calcite-type manganese carbonate, [11-20] axis strained uniaxially by -0.5% | PBEsol | a: 4.746 Å | c-axis length: 15.43 Å | density ρ: 3.818 g/cc | average distance from each atom to its closest neighbor: 1.466 Å | minimum first-shell distance around Mn: 2.159 Å | maximum first-shell Mn–neighbour separation r_max: 2.167 Å [lab value: unstrained MnCO3 (G0_1 (calcite type), R-3c): a = 4.75, c = 15.65 Å; unstrained MnCO3 (rhodochrosite, R-3c): density = 3.7 g/cm³ (at STP)]
MnP-type NiSi [Pnma], -3% biaxial strain in the (010) plane, other dimensions held | PBEsol | average distance from each atom to its closest neighbor: 2.234 Å | minimum first-shell distance around Ni: 2.234 Å | maximum first-shell Ni–neighbour separation r_max: 2.593 Å
BST50 [Pm, #6], +2.4% isotropic strain within the (100) plane | PBEsol | strain energy: 8.992 meV atom⁻¹ | mean biaxial stress (tension positive): 5.073 GPa
L11 NiCu [R-3m, #166] | PBE | density ρ: 8.954 g/cc | average distance from each atom to its closest neighbor: 2.515 Å | a: 2.515 Å | c-axis length: 12.41 Å | shortest Ni nearest-neighbor distance: 2.515 Å
MgAg2 [Cmcm, #63], 4 GPa | PBEsol | DOS near E_F (about ±0.2 eV): 0.313 states/eV per atom
Au2NiAg [F-43m], on the lattice of Cu2NiAg | PET-OMat-S (machine-learned potential) | lowest Γ-point phonon frequency excluding acoustic modes (imaginary reported as negative): 190.6 1/cm
K2PtBr4 [P4/mmm] | B3LYP | calculated min. direct gap: 3.174 eV
magnesium germanium nitride [P3m1, #156], +1% isotropic strain within the (0001) plane | PET-OMAD-S (machine-learned potential) | strain energy: 2.230 meV atom⁻¹ | mean biaxial stress (tension positive): 2.897 GPa
Ba2SrTi3O9 [Amm2] | r2SCAN | maximum first-shell Sr–neighbour separation r_max: 2.957 Å
L12 Fe3Ni | PET-OMat-S (machine-learned potential) | average volume per atom: 10.4 Å3/atom
SnGeO4 [Pmn21], +3% uniaxial strain along [100] | revPBE+D3(BJ) | calculated min. direct gap: 0.810 eV
D022 NbAl3 [I4/mmm], at 6 GPa | PBE | volume change: -4.230 %
In3SbSe3Te3 [Pm], on the lattice of Bi3SbSe3Te3 | PBE+D3(BJ) | DOS near E_F (about ±0.2 eV): 0.189 states/eV per atom
aluminum niobate [I-4m2, #119] | PBEsol | direction-averaged hole mass m_h (harmonic mean): 2.551 m₀ | Hill shear modulus: 66.59 GPa | VRH Young's modulus: 178.4 GPa | C11: 363.9 GPa | C12: 119.9 GPa
chromium(III) chloride, sheet | LDA | electron band mass: 2.83 m₀
MgCuO2 [Cm] | vdW-DF-cx | magnetic moment: 0.24 μB per atom
MnBi2Te4, sheet | PBEsol | EA: 4.17 eV
InAlN2 [P3m1, #156], [0001] axis strained uniaxially by +3% | PBEsol | direction-averaged hole mass m_h (harmonic mean): 0.305 m₀ | strain energy: 9.379 meV atom⁻¹ | σ_uniaxial (tensile > 0): 7.948 GPa
LaOBiSe2 [P4/nmm, #129], lattice fixed to that of LaOBiS2 | PBE+D3(BJ) (remark: doubtful) | mean clamped-ion dielectric constant: 20.37 | n_avg (long-wavelength limit, mean over directions): 4.513
GeSi4C5 [P3m1, #156] | PBE | enthalpy of formation: -0.13 eV atom⁻¹
Nd5CoBi9 [P4/n] | PBE | enthalpy of formation: -0.48 eV atom⁻¹
Al3As2Sb [P3m1, #156] | PBE | average volume per atom: 25.8 Å3/atom
GaAlAsSb [R3m, #160] | LDA | enthalpy of formation: -0.21 eV atom⁻¹
Mo2SSe3, sheet | rSCAN | calculated band-gap energy: 1.56 eV